With BLYP, we obtain for Al2As3In5P4 (space group R3m) (+2.4% (0001) biaxial strain, out-of-plane dimension fixed) a theoretical smallest valence-to-conduction band gap at the same k-point of 0.247 eV.

Calculations on Bi6O12W (space group R-3) (shear strain of +1.5% between the [1-100] and [11-20] directions) with B1WC yield a theoretical smallest valence-to-conduction band gap at the same k-point of 3.663 eV.

Calculations on BaFLiS (space group P4/nmm) with DFT (r2SCAN) yield a theoretical smallest valence-to-conduction band gap at the same k-point of 4.082 eV.

With hybrid DFT (HSE06), we obtain for Cd3SSe2 (space group P3m1) a theoretical smallest valence-to-conduction band gap at the same k-point of 1.602 eV.

Calculations on Br5In2K3 (space group I4/mmm) (shear strain of +1.12% between the [110] and [001] directions) with DFT-PBEsol yield a theoretical smallest valence-to-conduction band gap at the same k-point of 1.551 eV.

With GW (G₀W₀@r2SCAN), we obtain for Cd4Pb2Se5Te (space group P3m1) (P = 0.5 GPa) a theoretical smallest valence-to-conduction band gap at the same k-point of 1.133 eV.

Calculations on AuCl (space group Cmme) with DD-RSH-CAM yield a theoretical smallest valence-to-conduction band gap at the same k-point of 3.480 eV.

Calculations on Ga2LiRbS4 (space group I-4) with hybrid DFT (HSE06) yield a theoretical smallest valence-to-conduction band gap at the same k-point of 3.544 eV.